Q: What does GGA-PBEsol give for Al3GaN4 [P63mc]?
A: The energy of mixing from GaN and AlN in the P63mc structure is 3.173 meV/atom.

Task: estimate the GGA-PBE result for Al5Ga3N8 [Cm].
Answer: energy of mixing from GaN and AlN in the P63mc structure 4.764 meV/atom

Q: What does GGA-PBEsol give for ordered Al0.125Ga0.875N [P3m1]?
A: The energy of mixing from GaN and AlN in the P63mc structure is 2.105 meV/atom.